PET-OMat-S (machine-learned potential) predicts that Cd4HgSe5 (I-4m2) has a shear modulus (Hill average) of 14.83 GPa, a Young's modulus (Hill average) of 39.95 GPa, an elastic constant C11 of 68.19 GPa, an elastic constant C12 of 24.91 GPa, an elastic constant C13 of 37.87 GPa and an elastic constant C33 of 54.69 GPa.